First-principles data

Calculations on the (01-13) surface of trigonal Co6 Cr1 Si2 Ti3 in P3m1, no. 156 with r2SCAN meta-GGA yield a surface formation energy of 2.50 J/m². With r²SCAN+rVV10, we obtain for the (1 0 1) surface of tetragonal ordered Mg₀.₅Hg₀.₅Se in I-42d, no. 122 a surface formation energy of 0.55 J/m². Calculations on the (1 0 1) surface of tetragonal Al2 Fe1 Rh1 in P4/mmm, no. 123 with r2SCAN meta-GGA yield a surface formation energy of 2.29 J/m². Calculations on the (1 0 1) surface of tetragonal Mg1 O6 Ru2 in P4₂/mnm, no. 136 with r2SCAN meta-GGA yield a surface formation energy of 1.34 J/m². Calculations on the (1 0 1) surface of orthorhombic Au1 Cu5 Sn2 in Pmm2, no. 25 with r2SCAN meta-GGA yield a surface formation energy of 0.98 J/m². Calculations on the (3 1 1) surface of cubic ordered Mg₀.₅Zn₀.₅Mn in Fm-3m, no. 225 with r2SCAN meta-GGA yield a surface formation energy of 1.30 J/m². Calculations on the (210) surface of Sc4CoPd3Bi4 in P-43m with r²SCAN+rVV10 yield a surface formation energy of 1.40 J/m². With r²SCAN+rVV10, we obtain for the (0001) surface of Bi2Po2Te in R3m a surface formation energy of 0.19 J/m².